First-principles data

[DFT (r2SCAN)] diffusion of Cl along a Σ9 (114)[11̄0] symmetrical tilt grain boundary in body-centred cubic Mo (remark: this method missed its lab check): energy change on segregation from the lowest-energy site in bulk Mo (negative if energetically favourable) = -2.59 eV
[RPBE] S diffusion along the coincidence interface of Mo(001) with TiN(001), matched at 8:9 surface cells, rotated by 45°, TiN strained by -0.7% and -0.7% (remark: the same calculation in r2SCAN missed its lab check; an idealized interface): energy change on segregation from the lowest-energy site in bulk Mo (negative if energetically favourable) = -2.46 eV
[RPBE] Cl diffusion along the coincidence interface of Mo(110) with Si-terminated 3C-SiC(111), matched at 6:5 surface cells, rotated by 19.5°, SiC strained by 2.3% and 0.2% (remark: the same calculation in r2SCAN missed its lab check; an idealized interface): energy change on segregation from the lowest-energy site in bulk Mo (negative if energetically favourable) = -2.25 eV